* InGaAlAs3 (space group P3m1), -4.5% biaxial strain in the (0001) plane: DFT-PBE cell parameter a 3.967 angstrom, unit cell dimension c 21.01 angstrom, mass density 5.059 g cm⁻³, mean nearest-neighbour distance 2.475 angstrom, minimum first-shell coordination distance d_min of As 2.448 angstrom, maximum distance from As to its first-shell neighbors 2.652 angstrom